DFT results

tetragonal cadmium zinc sulfide (CdZn3S4) (space group No. 115), on the lattice of CdZn3Se4 by HSE (remark: without LO-TO splitting) => highest zone-center phonon 279 cm-1
cubic K2SF6 (space group No. 225) by GGA-PBEsol (remark: without LO-TO splitting) => highest zone-center phonon 536 cm-1
rhombohedral Sn2GeSi2 (space group No. 166), +0.8% biaxial strain in the (0001) plane by r²SCAN (remark: without LO-TO splitting) => highest zone-center phonon 401 cm-1
trigonal Mg3Cd3Se5Te (space group No. 156), -1.6% uniaxial strain along [0001] by r²SCAN (remark: without LO-TO splitting) => highest zone-center phonon 313 cm-1
tetragonal Ti-Mo-Zn compound Ti3Mo2Zn (space group No. 123) by PET-OMat-S (machine-learned potential) (remark: without LO-TO splitting) => highest zone-center phonon 278 cm-1
orthorhombic Ti-Ir compound Ti3Ir (space group No. 63) by GGA-PBEsol (remark: without LO-TO splitting) => highest zone-center phonon 319 cm-1
monoclinic SbTe5 (space group No. 10) by HSE (remark: without LO-TO splitting) => highest zone-center phonon 158 cm-1
tetragonal Pb2Fe2OS2F2 (space group No. 139), -2% biaxial strain in the (001) plane by PET-OMat-S (machine-learned potential) (remark: without LO-TO splitting) => highest zone-center phonon 586 cm-1